Formula & Symmetry & Case & Method & Remark & Result \\
\hline
WVN2 & P4/mmm & at 2.5 GPa & PBEsol & - & lattice constant a 2.980 Å; lattice constant c 4.175 Å; density 11.77 g/cm³; mean distance to the nearest neighbour 2.087 Å; mean distance from the W site to its 6 nearest neighbours 2.101 Å \\
cubic ordered Hf$_{0.25}$Zr$_{0.75}$C & Pm$\bar{3}$m & +2.4% biaxial strain parallel to (110), zero out-of-plane strain & PBEsol & - & calculated band gap 0.00 eV \\
LaYO3 & P3m1 & +2.4% biaxial strain in the (0001) plane & PBEsol & - & volume 14.9 Å³ per atom \\
TiSiO4 & Cmmm & - & LDA & - & volume 8.9 Å³ per atom \\
orthorhombic AuAg$_{7}$ & Pmm2 & - & PBE & - & density of states within about 0.2 eV of the Fermi level 0.259 states/eV per atom \\
trigonal HgZn$_{3}$S$_{3}$Se & P3m1 & +3% axial strain along [1$\bar{1}$00] at fixed cross-section & optB88-vdW & - & mean electron mass 0.11 electron masses \\
rhombohedral In$_{4}$NPAs$_{2}$ & R3m & - & PBE & - & lattice constant a 4.136 Å; lattice constant c 40.89 Å; density 5.380 g/cm³; mean distance to the nearest neighbour 2.467 Å; shortest distance from N to its first shell of neighbours 2.180 Å; longest distance from N to its first shell of neighbours 2.446 Å \\
HfZrO4 & P-4m2 & +3.6% biaxial strain in the (001) plane & PBE & - & strain normal to the (001) plane -1.202 % \\
trigonal Cu$_{2}$CdGeO$_{4}$ & P$\bar{3}$m1 & - & MACE-MPA-0 (machine-learned potential) & - & elastic constant C44 17.23 GPa \\
LiAlZr2O6 & P4/mmm & - & LDA & doubtful: it includes the strain energy of another functional's geometry & energy of formation -2.55 eV per atom \\
BaMg2Bi2 & P-3m1 & +3% biaxial strain in the (0001) plane & PBE & - & calculated band gap 0.32 eV \\
orthorhombic BaPbFe$_{4}$O$_{8}$ & Imm2 & - & PBE+U & - & energy of formation -1.89 eV per atom \\